Calculated properties

Compound & Space group & Method & G-modulus [GPa] & Modulus of elasticity [GPa] \\
\hline
Ba2ZnMoO6 & Fm-3m & r2SCAN+rVV10 & 67 & 175 \\
Hf2Al4C5 & R-3m & DFT-r2SCAN & 143 & 346 \\
Ca2Pd3 & Cmce & DFT-r2SCAN & 27 & 73 \\
Sc3ZrN4 & Cmmm & r2SCAN+rVV10 & 178 & 425 \\
In$_3$Ni$_2$Y$_3$ & #189 & DFT-r2SCAN & 33 & 86 \\
AgCuIn2Sn2S8 & Imm2 & r2SCAN+rVV10 & 28 & 75 \\
N$_3$VZn$_2$ & #36 & r2SCAN+rVV10 & 66 & 176 \\
Cu$_6$La$_6$O$_{17}$ & #12 & r2SCAN+rVV10 & 54 & 142 \\
Cu$_2$MgS$_4$Si & #121 & DFT-r2SCAN & 32 & 86 \\
BeRu$_2$W & #225 & DFT-r2SCAN & 135 & 350 \\
N$_4$TaTi$_4$ & #87 & DFT-r2SCAN & 160 & 401 \\
Mg15TaSi16O48 & Cm & DFT-r2SCAN & 106 & 274 \\
Cd$_8$TcTe$_{12}$Zn$_3$ & #1 & r2SCAN+rVV10 & 15 & 40 \\
P$_2$Rh$_3$Y & #12 & DFT-r2SCAN & 80 & 209 \\
Ca$_7$Cu$_{16}$MnS$_{16}$ & #164 & DFT-r2SCAN & 38 & 98 \\
Co$_8$F$_4$O$_{16}$P$_3$Sb & #1 & r2SCAN+U & 42 & 113 \\
HfZr5N4 & C2/m & DFT-r2SCAN & 95 & 245 \\
AlAsMg$_2$N$_4$ & #1 & DFT-r2SCAN & 90 & 227 \\
B2 RhSc & - & r2SCAN+rVV10 & 65 & 170 \\
Ba$_2$Si & #62 & r2SCAN+rVV10 & 13 & 34 \\
CdGa$_4$SSb$_4$ & #82 & DFT-r2SCAN & 28 & 71 \\
InNOZn & #29 & DFT-r2SCAN & 47 & 127 \\
BiLa$_3$Te$_2$ & #65 & DFT-r2SCAN & 29 & 73 \\
C$_2$Ta$_2$Zr & #71 & DFT-r2SCAN & 143 & 352 \\
Co$_3$Ga$_2$Mn & #129 & DFT-r2SCAN & 97 & 248 \\
Ca$_2$GaSn & #38 & DFT-r2SCAN & 32 & 76 \\
AlC$_3$Hf$_4$ & #194 & DFT-r2SCAN & 144 & 340 \\
BO$_3$Tl$_3$ & #176 & DFT-r2SCAN & 13 & 33 \\
Cd$_2$CuGaSe$_4$ & #121 & r2SCAN+rVV10 & 20 & 55 \\
Ag3TeSe4 & Cmmm & r2SCAN+rVV10 & 22 & 60 \\
ZnAs & Pbca & DFT-r2SCAN & 44 & 111 \\
O$_6$Sn$_2$Ti & #136 & r2SCAN+rVV10 & 104 & 270 \\